Sn$_2$Zn$_2$SbP$_3$ in P222$_1$
functional: r2SCAN, of the electrons alone, at long wavelengths
birefringence: 0.016
refractive index: 3.583

BiLaCaSrO$_6$ in Pc
functional: r2SCANh, of the electrons alone, at long wavelengths
birefringence: 0.033
refractive index: 1.987